DFT results

HSE06 run on Ga2ZnGeP4 [I-42m], temperature: 400 finished: lattice thermal cond. κ_latt ∥ c (T = 400 K, HSE06, Boltzmann eq.) = 39.85 W/(m·K)